compound	space group	theory	remark	energy of mixing from MnNi3 and PtNi3 in the Pm-3m structure [meV/atom]
Mn2PtNi9	P-3m1	PBEsol+SOC	doubtful: it includes the strain energy of another functional's geometry	14.53